Cs<sub>2</sub>HgPb (Cmcm, #63); DFT-PBE; ΔH<sub>f</sub> -0.2 eV/atom